| Formula | Symmetry | System | Theory | Remark | Result |
|---|---|---|---|---|---|
| amorphous InGaZnO4 of low density (5.53 g/cm³) | - | In atom (with a share of the trapped electrons; neighbours O at 2.11, 2.14, 2.32 and 2.47 Å; nearest metal Ga at 2.64 Å; 1.71 Å from the defect) at an O vacancy (charge 0; the missing O was bonded to 1 In and 2 Ga; nearest metals Ga at 1.6 Å, In at 1.7 Å, Ga at 2.5 Å, Zn at 3.0 Å and Ga at 3.5 Å) | r2SCAN meta-GGA | such values missed their lab check, which had only other elements; a learned potential made the glass; the sign means little, as η is near 1 | quadrupole coupling C_Q of ¹¹⁵In 223 MHz; field-gradient asymmetry η 0.89 |
| aqueous cleavage of the Si-C bond of Si(OH)3-C≡CH (a cluster model of a low-k film, as made or after a plasma) by water | - | microsolvated by 3 additional waters, in pure water, associative channel | ωB97M-V/SMD//B3LYP-D4 | this method missed its lab check | electronic energy of the reactant complex relative to the separated reactants -39.4 kJ/mol; electronic energy of the first transition state relative to the separated reactants (Si-O forms and 2 H transfers) 28.9 kJ/mol; electronic energy of the intermediate relative to the separated reactants (adduct) 10.5 kJ/mol; electronic energy of the second transition state relative to the separated reactants (Si-C breaks and 2 H transfers) 45.0 kJ/mol; electronic energy of the product complex relative to the separated reactants -92.6 kJ/mol |
| 2H-WSe$_2$ | P6$_3$/mmc | point defect $\mathrm{Br_{Se}}$ | r2SCAN+rVV10 | - | Bader charge of the Br atom (defect charge +1) -0.42 e |
| Rh | Fm$\bar{3}$m | freestanding 3.04-nm-thick (100)-oriented thin film, 16-atomic-layer-thick film | PBEsol on rescaled r2SCAN geometries | this method missed its lab check on elements' work functions | work function 5.21 eV |
| clean Ru(0001) | - | reaction [C6H17N2Si]* + HfCpCl3 → Cl* + [C6H17N2Si]Hf(C5H5)Cl2* (HfCpCl3 = trichloro(cyclopentadienyl)hafnium) at a full inhibitor layer of bis(dimethylamino)dimethylsilane (bound by SiMe2(NMe2)2 → SiC6H17N2* + ½ H2; 1.9 per nm²), 1.57 nm² supercell | rev-vdW-DF2//r2SCAN+rVV10 | not checked against measurements | reaction energy (from the separated reactants to the adsorbed products) -0.29 eV |
| gas-phase dissociative ionization e⁻ + IrCp(PMe3) → IrCp⁺ + PMe3 + 2 e⁻ | - | - | PBE0-D3(BJ)//ωB97X-D3(BJ) | not checked against measurements | thermochemical threshold energy at 0 K 9.44 eV |
| MgZn$_7$Se$_8$ | F$\bar{4}$3m | point defect $\mathrm{Zr_{Mg}}$, alloy with an ordered atomic arrangement | HSE06 hybrid DFT | - | distance from the Zr atom to its nearest neighbour, Se (charge +2) 2.54 Å; displacement of the Zr atom from the lattice site (charge +2) 0.04 Å; distance from the Zr atom to its nearest neighbour, Se (charge +1) 2.58 Å; displacement of the Zr atom from the lattice site (charge +1) 0.02 Å; distance from the Zr atom to its nearest neighbour, Se (charge 0) 2.61 Å; displacement of the Zr atom from the lattice site (charge 0) 0.01 Å |
| Br-covered Ge(100) at 6.3 Br atoms/nm², starting from the clean p(2×2) buckled-dimer surface | - | reaction Br(g) → Br(surface), 1.28 nm² surface cell | HSE06//r2SCAN+rVV10 | r2SCAN+rVV10 missed its lab check on metals | mean reaction energy (from zero up to this coverage) -2.91 eV |
| SiH$_3$F* dissociation to SiH$_2$F* + H* over the Ru/Si-terminated CsCl-type RuSi(110) slab | - | - | harmonic transition-state theory on RPBE//rev-vdW-DF2 | it probably has a faster way to split | log10 of the forward rate constant in s⁻¹ (200 °C) 9.5; log10 of the forward rate constant in s⁻¹ (300 °C) 10.2; log10 of the forward rate constant in s⁻¹ (400 °C) 10.7; log10 of the backward rate constant in s⁻¹ (300 °C, per site at unit coverages) 10.1; log10 of the reaction probability per collision from the gas (300 °C) 0.0 |
| amorphous TiO$_2$ with 4.1 OH/nm² | - | reaction [C2H3O2]* + Ru(tmm)(CO)3 → [C2H3O2]Ru(tmm)(CO)2* + CO (Ru(tmm)(CO)3 = tricarbonyl(trimethylenemethane)ruthenium) at a full inhibitor layer of acetic acid (bound by AcOH + OH* → C2H3O2* + H2O; 4.1 per nm²), less one molecule per cell,, 1.46 nm² supercell | rev-vdW-DF2//r2SCAN+rVV10 | not checked against measurements; one patch of a glass that a learned potential made | reaction energy (from the separated reactants to the adsorbed products) 0.90 eV; reaction energy (from the separated reactants to the separated products) 1.08 eV |
| a-In$_2$O$_3$ | - | O atom (bonded to 3 In; 3.38 Å from the defect) at an O vacancy (charge 0; the missing O was bonded to 4 In; nearest metals In at 1.6 Å, In at 1.8 Å, In at 2.4 Å, In at 2.5 Å and In at 3.7 Å) | r2SCAN meta-GGA | not checked against measurements; a learned potential made the glass; with the core hole its sign may differ | initial-state O 1s binding-energy shift (relative to its element's mean in the defect-free film) -0.08 eV; initial-state O 1s binding-energy shift (relative to the same atom without the defect) 0.10 eV |
| Li4La3Ge4 | Immm | r2SCAN structure, axes a < b < c | PBEsol + Boltzmann transport with a constant relaxation time | the same calculation in r2SCAN missed its lab check on Hall coefficients for a constant mean free path; so anisotropic that a polycrystal's value can lie far from the mean | ordinary weak-field Hall coefficient at 295 K (negative if electron-like) (field along a) -2.74 ×10⁻¹⁰ m³/C; ordinary weak-field Hall coefficient at 295 K (negative if electron-like) (field along b) 4.20 ×10⁻¹⁰ m³/C; ordinary weak-field Hall coefficient at 295 K (negative if electron-like) (field along c) 11.7 ×10⁻¹⁰ m³/C; ordinary weak-field Hall coefficient at 295 K (negative if electron-like) (averaged over directions) 4.39 ×10⁻¹⁰ m³/C |